| Crystal | Symmetry | Case | experimental value | Functional | Remark | Result |
|---|---|---|---|---|---|---|
| In<sub>3</sub>Ga<sub>3</sub>Sb<sub>5</sub>As | Cm | - | - | PBEsol | - | polycrystalline shear modulus in the Voigt-Reuss-Hill approximation 25.07 GPa; Hill Young's modulus E<sub>H</sub> 64.14 GPa; ω<sub>max</sub>(Γ) of the simulation cell 225.5 cm-1; energy of mixing ΔE<sub>mix</sub> (reference states: InGaSb<sub>2</sub> and InGaAs<sub>2</sub>, both in space group R3m) -4.090 meV/atom; VRH Poisson's ratio 0.279; empirically predicted hardness H<sub>V</sub> 3.785 GPa |
| fcc cobalt (001) surface | - | 10.4 Å film | Co (fcc, Fm-3m): work function 5 eV | PBEsol | - | workfunction 4.80 eV |
| barium tetrafluorostannate | P4/nmm | isolated sheet, 1 layer | - | SevenNet-0+D3(BJ) (machine-learned potential) | - | cleavage energy 0.21 J/m2 |
| In2AlAs3 | I-4m2 | (100) surface, 8.4 Å film | - | PET-OMAD-S (machine-learned potential) | - | γ<sub>surf</sub> 0.59 J/m2 |
| ordered Ge<sub>0.5</sub>Sn<sub>0.5</sub>O<sub>2</sub> (100) surface | Cmmm | 6.5 Å film | - | rigid-ion Morse (force field) | - | γ<sub>surf</sub> 2.00 J/m2 |
| CdMnTe<sub>2</sub> | Cmmm | - | - | PBE | - | cell parameter a 8.460 angstrom; lattice parameter b 11.99 angstrom; cell parameter along the c axis 4.199 angstrom |
| BaLi<sub>2</sub>GeS<sub>4</sub> | I-42m | - | band gap 3.66 eV (tetragonal) | HSE06@PBE | - | theoretical maximum bandgap in the neighbourhood of the Fermi energy 3.205 eV; theoretical E<sub>gap</sub> (HOMO-LUMO) 3.205 eV |
| GaAl<sub>2</sub>N<sub>3</sub> | Cmc2<sub>1</sub> | Ga-site Hg (Hg<sub>Ga</sub>), 1 in 4 | - | PBE | - | energy of substitution 5.26 eV |
| HfTiNbN<sub>3</sub> | I4mm | - | - | PBEsol | - | DOS within ~0.4 eV of E<sub>F</sub> 0.353 states/eV per atom |
| Hf<sub>2</sub>PtNiGe<sub>2</sub> | P-4m2 | Ni-site Au (Au<sub>Ni</sub>), 1 in 4 | - | PBEsol | doubtful | total spin moment per cell 0.002 Bohr magnetons; max. atomic spin moment m<sub>s</sub> 0.000 Bohr magnetons |
| FeNiB<sub>2</sub> (010) surface | Pmc2<sub>1</sub> | 7.8 Å film | - | r2SCAN | - | magnetization M 0.45 μB/atom |
| ordered W<sub>0.5</sub>Mo<sub>0.5</sub>N | P3m1 | - | - | PBEsol | - | compression modulus 302 GPa |
| In<sub>2</sub>Al<sub>2</sub>P<sub>3</sub>As | Pm | - | - | GFN1-xTB (tight binding) | - | mean atomic volume 23.9 Å³/atom |
| Ba<sub>2</sub>SrTi<sub>3</sub>O<sub>9</sub> | Pm | neutral Ba vacancy (V<sub>Ba</sub>) (site 1 of 2), 30-atom cell, from the pure elements | - | r2SCAN+D3(BJ)-ATM | doubtful: it includes the strain energy of another functional's geometry | formation energy 10.00 eV |
| Sn<sub>3</sub>Ge<sub>3</sub>Se<sub>3</sub>Te<sub>2</sub>S | Amm2 | - | - | PBEsol | - | mean bond length at the S site for 6-fold coordination 2.863 angstrom |
| GeSi2N4 | Imma | neutral Si-on-N antisite (next to 1 Ge and 3 Si), 28-atom cell, from the pure elements | - | PBEsol | - | formation energy 8.33 eV |
| Sc<sub>3</sub>InGaN<sub>5</sub> | Cm | - | - | r2SCAN | - | mean clamped-ion dielectric constant 8.678 |
| RuCoGeSi | - | slab model of the (100) surface, about 14 Å thick (on the ordered crystal's own axes), with Pb for the outermost Ge | - | PBEsol | - | average nearest-neighbor distance 2.347 angstrom; thickness t measured between outermost atomic centres 13.91 angstrom; nearest-neighbour distance from a substitution site to the rest of the slab 2.650 angstrom |
| Ta<sub>2</sub>V (110) surface | I4/mmm | 6.7 Å film | - | PBEsol | - | workfunction 4.81 eV |
| CoNiSi (010) surface | Pnma | 7.3 Å film | - | PBEsol | - | γ<sub>surf</sub> 2.63 J/m2 |
| Zr2GeSiO8 | Pm | - | - | HSE06 | - | theoretical bandgap 4.12 eV |
| WSiC<sub>2</sub> | P6<sub>3</sub>mc | - | - | PBE | - | DOS within ~0.4 eV of E<sub>F</sub> 0.394 states/eV per atom |
| dicobalt carbide (001) surface | Pnnm | 7.1 Å film | - | PET-OMat-S (machine-learned potential) | - | γ<sub>surf</sub> 2.50 J/m2 |
| SrFePdGe<sub>2</sub> (100) surface | I-4m2 | 8.5 Å film | - | PBEsol | - | γ<sub>surf</sub> 1.23 J/m2 |